Computed values

| formula | case | theory | remark | result |
|---|---|---|---|---|
| clean Ru(0001) | aniline adsorbed, supercell area of 1.01 nm² | transition-state theory on optB88-vdW//r2SCAN+rVV10 | not checked against measurements | Arrhenius activation energy for molecular desorption (250 °C) 2.73 eV; log10 of the first-order rate constant for molecular desorption in s⁻¹ at 150 °C -13.5; log10 of the first-order rate constant for molecular desorption in s⁻¹ at 250 °C -7.2; log10 of the first-order rate constant for molecular desorption in s⁻¹ at 350 °C -3.0; log10 of the first-order rate constant for molecular desorption in s⁻¹ at 450 °C 0.0 |
| sinoite (disilicon dinitride oxide) | P(O) center | r²SCAN | - | nearest-neighbour P–Si distance, charge state 0 2.16 angstrom; distance of the P atom from the lattice site, charge 0 0.92 angstrom; nearest-neighbour P–Si distance, charge state -1 2.10 angstrom; distance of the P atom from the lattice site, charge -1 0.93 angstrom |
| a-SiO₂ with F coverage of 4.1 nm⁻² | Al atom (in C2H6Al; bonded to 2 C, and to O and F of the surface) of reacted AlMe3 (split into C2H6Al (on F and O) and CH3 (on Si)), 0.69 nm⁻² coverage | HSE06 ΔSCF on r2SCAN+rVV10 geometries | not checked against measurements; one small patch, and a learned potential made the glass; the surface is metastable, as it has a lower form; other products may be lower | XPS chemical shift of Al 2p3/2 with respect to Al bound to 3 C in gaseous trimethylaluminium 0.55 eV |
| elementary step CH₂CHCHC* + * → CHCHCHC* + H* on Ni(111) | - | harmonic transition-state theory on optB88-vdW//rev-vdW-DF2 | the same calculation in rev-vdW-DF2 missed its lab check on barriers | log10 of the forward rate coefficient in s⁻¹ at 200 °C 6.6; log10 of the forward rate coefficient in s⁻¹ at 300 °C 7.7; log10 of the forward rate coefficient in s⁻¹ at 400 °C 8.5; log10 of the site-normalized backward rate constant in s⁻¹ at unit coverages, 300 °C 7.7 |